transition-state theory on optB88-vdW//r2SCAN+rVV10 (no better than guessing on published processes) predicts that the initial uptake of MoO2Br2 with no inhibitor on bare TiN(100) vs. amorphous SiO₂ (4.1 OH nm⁻²) (precursor at 10 Pa) (remark: r2SCAN+rVV10 missed its lab check on sticking probabilities; first steps on ideal surfaces, not a film's selectivity; one patch of a glass that a learned potential made; the limits are for a further step that takes 1 s or no time; the slab has a lower form; this approach missed its lab check on selectivity; uptake on TiN(100) may be too high) has a lower limit of log10 of the uptake rate on TiN(100) over that on SiO2 (250 °C) of 2.3, a lower limit of log10 of the uptake rate on TiN(100) over that on SiO2 (400 °C) of 2.9, a lower limit of log10 of the uptake rate on TiN(100) over that on SiO2 (550 °C) of 3.2, a upper limit of log10 of the uptake rate on TiN(100) over that on SiO2 (250 °C) of 5.2, a upper limit of log10 of the uptake rate on TiN(100) over that on SiO2 (400 °C) of 5.1 and a upper limit of log10 of the uptake rate on TiN(100) over that on SiO2 (550 °C) of 5.1.